{"formula": "orthorhombic SiSn₃", "sg": "P222₁", "xc": "r2SCAN", "magnetic moment [μB/atom]": 0.00}
{"formula": "Sc3TlC", "sg": "Pm-3m", "xc": "r2SCAN", "magnetic moment [μB/atom]": 0.00}
{"formula": "PtGa2", "sg": "P4/n", "xc": "r2SCAN", "magnetic moment [μB/atom]": 0.00}
{"formula": "monoclinic O₁₀SSi₄", "sg": "C2", "xc": "r2SCAN+rVV10", "magnetic moment [μB/atom]": 0.00}
{"formula": "CeMnCl3F3", "sg": "Cc", "xc": "r2SCAN+U", "magnetic moment [μB/atom]": 0.62}
{"formula": "tetragonal Sb₃Te₇", "sg": "I4/mmm", "xc": "r2SCAN+rVV10", "magnetic moment [μB/atom]": 0.00}
{"formula": "Li6BeV3O3H6F23", "sg": "R3", "xc": "HSE06", "magnetic moment [μB/atom]": 0.00}
{"formula": "orthorhombic MoPt₂Ti", "sg": "Pmmm", "xc": "r2SCAN", "magnetic moment [μB/atom]": 0.00}
{"formula": "trigonal Cs₃IO₄Te", "sg": "P3m1", "xc": "r2SCAN", "magnetic moment [μB/atom]": 0.00}
{"formula": "tetragonal Co₂O₅P", "sg": "I4₁/amd", "xc": "r2SCAN+U", "magnetic moment [μB/atom]": 0.00}
{"formula": "trigonal O₆RhWY", "sg": "P3̄1c", "xc": "r2SCAN", "magnetic moment [μB/atom]": 0.00}
{"formula": "grattarolaite (Fe₃O₇P)", "xc": "r2SCAN+U", "magnetic moment [μB/atom]": 0.00}
{"formula": "rhombohedral Cu₃La₃MnO₇", "sg": "R3m", "xc": "r2SCAN+U", "magnetic moment [μB/atom]": 0.00}
{"formula": "triclinic NiPtS₂", "sg": "P1", "xc": "r2SCAN+rVV10", "magnetic moment [μB/atom]": 0.00}
{"formula": "monoclinic GaAlO3", "sg": "C2/m", "xc": "r2SCAN", "magnetic moment [μB/atom]": 0.00}
{"formula": "trigonal O₃Sr₅", "sg": "P3̄", "xc": "r2SCAN", "remark": "the magnetic order is undecided", "magnetic moment [μB/atom]": 0.00}
{"formula": "monoclinic NaNbO₆SrV", "sg": "P2₁", "xc": "r2SCAN", "magnetic moment [μB/atom]": 0.00}
{"formula": "Pb7C2", "sg": "P21/m", "xc": "r2SCAN", "magnetic moment [μB/atom]": 0.00}
{"formula": "monoclinic MoN₅Zr₃", "sg": "P2₁/m", "xc": "r2SCAN+rVV10", "magnetic moment [μB/atom]": 0.00}
{"formula": "triclinic P₂Se₈Sr₃", "sg": "P1", "xc": "r2SCAN", "magnetic moment [μB/atom]": 0.00}
{"formula": "cubic K₂LiO₉Sb₃", "sg": "Pn3̄", "xc": "r2SCAN", "magnetic moment [μB/atom]": 0.00}
{"formula": "Sn2Si", "sg": "P-1", "xc": "r2SCAN", "magnetic moment [μB/atom]": 0.00}
{"formula": "Co6Ni4Pd3Cu11", "sg": "P2/m", "xc": "r2SCAN", "remark": "the magnetic order is undecided", "magnetic moment [μB/atom]": 0.58}
{"formula": "NaRh2NbO6", "sg": "R3", "xc": "r2SCAN", "magnetic moment [μB/atom]": 0.00}
{"formula": "trigonal Ni₂Sb₂Te₅", "sg": "P3̄m1", "xc": "r2SCAN+rVV10", "magnetic moment [μB/atom]": 0.00}
{"formula": "cubic DyF₆K₃", "sg": "Fm3̄m", "xc": "r2SCAN", "remark": "4f moments left out", "magnetic moment [μB/atom]": 0.00}
{"formula": "monoclinic AgNbO₅Ti", "sg": "Cm", "xc": "r2SCAN+rVV10", "magnetic moment [μB/atom]": 0.00}
{"formula": "monoclinic AuGeSn₅", "sg": "Cm", "xc": "r2SCAN", "magnetic moment [μB/atom]": 0.00}
{"formula": "AuBe", "sg": "Cmcm", "xc": "r2SCAN", "magnetic moment [μB/atom]": 0.00}
{"formula": "monoclinic Ba₂BiO₆Y", "sg": "C2/m", "xc": "r2SCAN+rVV10", "magnetic moment [μB/atom]": 0.00}
{"formula": "tetragonal Co₂MnO₄Zn", "sg": "I4̄2m", "xc": "r2SCAN+U", "magnetic moment [μB/atom]": 0.12}
{"formula": "Ag2GeMo2S3", "sg": "Pm", "xc": "r2SCAN+rVV10", "magnetic moment [μB/atom]": 0.00}